Computed values

near-interface Si dangling bond with one Ge and two Si back-bonds under HfO2/SiO2 on Si-strained Si0.75Ge0.25(001), 0.4 Å into the Si0.75Ge0.25 from interface 1, the upper (001) face of Si0.75Ge0.25 against SiO2, total charge 0, reaction: Si• + H2O → Si-OH + H / RPBE (remark: one path at one site in one model; the released atom ends up bonded, not free; an end point may not be fully relaxed; the start differs between HSE06 and r2SCAN; not checked against measurements) / energy change from the isolated neutral dangling bond and gaseous H2O to the initial state: 0.22 eV
Si3≡Si• dangling bond near the HfO2/Si(001) interface, 0.7 Å into the Si from interface 2, the lower (001) face of Si against HfO2, total charge 0, reaction: Si• + H2O → Si-OH + H / r2SCAN+rVV10 (remark: one path at one site in one model; the released atom ends up bonded, not free; an end point may not be fully relaxed; not checked against measurements) / energy change from the isolated neutral dangling bond and gaseous H2O to the initial state: -1.06 eV
a Ge dangling bond (backed by two O and one Ge) near the interface of GeO2 on Ge(001) (model 2), 1.1 Å into the amorphous GeO2 from interface 1, total charge 0, reaction: Ge• + H2O → Ge-OH + H / LC-ωPBE (remark: one path at one site in one model; the released atom ends up bonded, not free; an end point may not be fully relaxed; may include a change elsewhere in the stack; the path dips below its start; not checked against measurements) / energy change from the isolated neutral dangling bond and gaseous H2O to the initial state: 0.13 eV
dangling bond on an As atom back-bonded to two Ga atoms close to the As-terminated GaAs(001)/Al2O3 interface, 0.7 Å into the GaAs from interface 1, the upper As-terminated (001) face of GaAs against Al2O3, total charge 0, reaction: among the atoms of As• + H2O, a step that breaks O-H and forms As-H and Al-O / HSE06 (remark: one path at one site in one model; the reactants have a lower arrangement; not checked against measurements) / energy change from the isolated neutral dangling bond and gaseous H2O to the initial state: -0.58 eV
near-interface Si dangling bond (back bonds: 2 Si, 1 O) in a HfO2/SiO2/Si(001) stack, 0.6 Å into the Si from interface 1, the upper (001) face of Si against SiO2, total charge 0, reaction: Si• + H2O → Si-OH + H / HISS (remark: one path at one site in one model; the molecule starts bonded to another atom; the released atom ends up bonded, not free; an end point may not be fully relaxed; not checked against measurements) / energy change from the isolated neutral dangling bond and gaseous H2O to the initial state: -1.59 eV
three-coordinated Si defect (2 × Si, 1 × O neighbors) near the interface of Si(001) with Al2O3, 0.6 Å into the Si from interface 1, the upper (001) face of Si against Al2O3, total charge 0, reaction: Si• + H2O → Si-OH + H / RPBE (remark: one path at one site in one model; the released atom ends up bonded, not free; an end point may not be fully relaxed; the path dips below its start; not checked against measurements) / energy change from the isolated neutral dangling bond and gaseous H2O to the initial state: 0.48 eV
Ge3≡Ge• dangling bond near the Al2O3/Ge(001) interface, 0.6 Å into the Ge from interface 2, the lower (001) face of Ge against Al2O3, total charge 0, reaction: Ge• + H2O → Ge-OH + H / RPBE (remark: one path at one site in one model; the bonds that change differ from those named; the released atom ends up bonded, not free; the start is hardly a minimum; not checked against measurements) / energy change from the isolated neutral dangling bond and gaseous H2O to the initial state: 0.20 eV
a Ge dangling bond (backed by two Ge and one Si) near the interface of SiO2 on relaxed Si0.25Ge0.75(001), 0.5 Å into the Si0.25Ge0.75 from interface 2, total charge 0, reaction: Ge• + H2O → Ge-OH + H / LC-ωPBE (remark: one path at one site in one model; the released atom ends up bonded, not free; not checked against measurements) / energy change from the isolated neutral dangling bond and gaseous H2O to the initial state: 0.02 eV / energy of the transition state with respect to the neutral dangling bond plus free H2O: 1.70 eV / energy of the final state with respect to the neutral dangling bond plus free H2O: 0.63 eV
near-interface dangling-bond defect on a Si atom bonded to three O atoms, in SiO2 on the polar (0001)/(000-1) surfaces of 4H-SiC, 4.6 Å into the amorphous SiO2 from interface 1, the Si face, (0001), of 4H-SiC against SiO2, total charge 0, reaction: Si• + H2O → Si-OH + H / LC-ωPBE (remark: one path at one site in one model; not checked against measurements) / energy change from the isolated neutral dangling bond and gaseous H2O to the initial state: -0.02 eV / energy of the final state with respect to the neutral dangling bond plus free H2O: -0.57 eV
dangling bond of O3≡Si• type near the SiO2/Si0.5Ge0.5(001) interface (Si0.5Ge0.5 strained to Si), 3.6 Å into the amorphous SiO2 from interface 2, total charge 0, reaction: Si• + H2O → Si-OH + H / r2SCAN+rVV10 (remark: one path at one site in one model; an end point may not be fully relaxed; the path dips below its start; not checked against measurements) / energy change from the isolated neutral dangling bond and gaseous H2O to the initial state: -0.50 eV
N_2O≡Si dangling bond near the Si(001)/Si2N2O interface, 3.5 Å into the amorphous Si2N2O from interface 1, total charge 0, reaction: Si• + H2O → Si-OH + H / HISS (remark: one path at one site in one model; the released atom ends up bonded, not free; not checked against measurements) / energy change from the isolated neutral dangling bond and gaseous H2O to the initial state: -0.01 eV / energy of the transition state with respect to the neutral dangling bond plus free H2O: 1.27 eV / energy of the final state with respect to the neutral dangling bond plus free H2O: -0.07 eV
a Si dangling bond (backed by three O) near the interface of SiO2 on Si0.75Ge0.25(110) strained to Si, 4.3 Å into the amorphous SiO2 from interface 2, total charge 0, reaction: Si• + H2O → Si-OH + H / HISS (remark: one path at one site in one model; an end point may not be fully relaxed; not checked against measurements) / energy change from the isolated neutral dangling bond and gaseous H2O to the initial state: 0.04 eV / energy of the transition state with respect to the neutral dangling bond plus free H2O: 0.36 eV / energy of the final state with respect to the neutral dangling bond plus free H2O: -0.68 eV